{"formula": "AuCu2Sn4", "sg": "R-3m", "xc": "r2SCAN", "formation energy [eV per atom]": -0.01}
{"formula": "lithium tin chloride LiSnCl3", "sg": "Pm", "xc": "PBEsol", "formation energy [eV per atom]": -1.35}
{"formula": "intermetallic Ni2MnFe", "sg": "Pmm2", "xc": "r2SCAN", "remark": "doubtful: it includes the strain energy of another functional's geometry", "formation energy [eV per atom]": -0.01}
{"formula": "LiHS", "sg": "Pmc21", "xc": "r2SCAN", "formation energy [eV per atom]": -0.88, "lab value": "LiHS (phase not stated): formation enthalpy = -60.1 kcal/mol (298 K)"}
{"formula": "intermetallic YCoAl4", "sg": "Cmcm", "xc": "r2SCAN", "remark": "doubtful: it includes the strain energy of another functional's geometry", "formation energy [eV per atom]": -0.51}
{"formula": "intermetallic YZnIn", "sg": "Imm2", "xc": "r2SCAN", "formation energy [eV per atom]": -0.56}
{"formula": "tetragonal BaTiO3", "xc": "SOGGA", "formation energy [eV per atom]": -3.21, "lab value": "formation enthalpy = -1659.8 kJ/mol (298 K)"}
{"formula": "ordered CuBS1.5Se0.5", "sg": "C2", "case": "ordered C2 structure with 42% unlike-atom pairs", "xc": "PBEsol", "formation energy [eV per atom]": -0.34}